Computed values

1. (101) surface of α-cristobalite SiO₂ with 4.9 Q³ silanols/nm², band of the symmetric Hf-Cl stretch of Cl bonded to Hf (one mode per cell) at the reacting site after the step Zn-O-H* + HfCl4 → Zn-O-HfCl3* + HCl (earlier: ZnMe2 binds at O-H and loses Me as CH4, then H2O replaces the grafted group's Me with OH, releasing CH4), in-plane cell area of 1.6 nm²: DFT (PBEsol) (remark: not checked against measurements; the product may have lower forms; less sure, as it couples to atoms that were held; rough, from few k-points) infrared intensity per cell, sum of the two in-plane polarizations 26 km/mol